Calculated properties

Cs1 H4 Li1 O5 S1 (space group Cm, no. 8), neutral H vacancy defect (VH) (site 2 of 3), 24-atom cell, μ$_{i}$ = μ$_{i}$(pure element) | PBE+D3(BJ) (remark: doubtful: it includes the strain energy of another functional's geometry) | formation energy 2.78 eV
Y$_{3}$Au$_{3}$Sb$_{4}$ (yttrium gold antimonide) (space group I$\bar{4}$3d, no. 220), neutral Sb vacancy defect (VSb), 40-atom cell, μ$_{i}$ = μ$_{i}$(pure element) | r2SCAN meta-GGA | formation energy 2.65 eV
cesium superoxide (CsO$_{2}$) (space group I4/mmm, no. 139), neutral C interstitial ($\mathrm{C_{i}}$), (001) biaxial strain ε = -2%, 24-atom cell, Cs-rich limit | DFT (PBEsol) | formation energy -4.43 eV
NaLiNb2O6 (space group R3), neutral Na-on-Li antisite, 40-atom cell, from the pure elements | DFT-LDA (remark: doubtful: it includes the strain energy of another functional's geometry) | formation energy 0.06 eV
rock-salt TiN (space group Fm-3m), neutral N vacancy, 32-atom cell, Ti-rich | PET-MAD-S 1.6 (machine-learned potential) | formation energy -1.38 eV
GeO2 (space group Pa-3), neutral O interstitial, 24-atom cell, O-rich | DFT (PBE) | formation energy 4.88 eV
intermetallic Mo$_{6}$IrCu (space group P4/mmm, no. 123), neutral Mo vacancy defect (VMo) (next to 4 Ir and 8 Mo), 32-atom cell, μ$_{i}$ = μ$_{i}$(pure element) | r2SCAN meta-GGA (remark: doubtful: it includes the strain energy of another functional's geometry) | formation energy 2.41 eV
CoNiSi$_{4}$ (cobalt nickel silicide) (space group R$\bar{3}$m, no. 166), neutral Ni vacancy defect (VNi), 24-atom cell, μ$_{i}$ = μ$_{i}$(pure element) | DFT (PBE) (remark: doubtful: it includes the strain energy of another functional's geometry) | formation energy 2.50 eV
F1 Si2 Y3 (space group P$\bar{4}$m2, no. 115), neutral Y vacancy defect (VY) (16-fold site), 24-atom cell, μ$_{i}$ = μ$_{i}$(pure element) | DFT (PBE) (remark: doubtful: it includes the strain energy of another functional's geometry) | formation energy 2.29 eV
Hf1 Se1 Te1 (space group P3m1, no. 156), neutral Hf vacancy defect (VHf), 27-atom cell, μ$_{i}$ = μ$_{i}$(pure element) | optB88-vdW (remark: doubtful: it includes the strain energy of another functional's geometry) | formation energy 4.32 eV
LaYAlGaO6 (space group R3), neutral Y vacancy, 40-atom cell, from the pure elements | PET-OMat-S (machine-learned potential) | formation energy 11.76 eV
WMoS3Te (space group P3m1), neutral Te-on-Mo antisite, 24-atom cell, from the pure elements | rev-vdW-DF2 | formation energy 4.65 eV
LiInSnO4 (space group Pmc21), neutral In vacancy, 28-atom cell, from the pure elements | DFT (PBEsol) (remark: doubtful: it includes the strain energy of another functional's geometry) | formation energy 8.88 eV
Mg$_{2}$HgZnO$_{4}$ (magnesium mercury zinc oxide) (space group Amm2, no. 38), neutral Mg vacancy defect (VMg), 32-atom cell, μ$_{i}$ = μ$_{i}$(pure element) | WC (remark: doubtful: it includes the strain energy of another functional's geometry) | formation energy 8.22 eV
HfTa$_{2}$ZrSi$_{4}$ (hafnium tantalum zirconium silicide) (space group Pmm2, no. 25), neutral Hf antisite on the Ta site (HfTa) (site 1 of 2), 32-atom cell, μ$_{i}$ = μ$_{i}$(pure element) | r2SCAN meta-GGA | formation energy -0.28 eV
kochkarite (PbBi4Te7) (space group P-3m1), neutral Te vacancy (site 3 of 4), 36-atom cell, from the pure elements | PET-OMAD-S+D3(BJ) (machine-learned potential) | formation energy 1.61 eV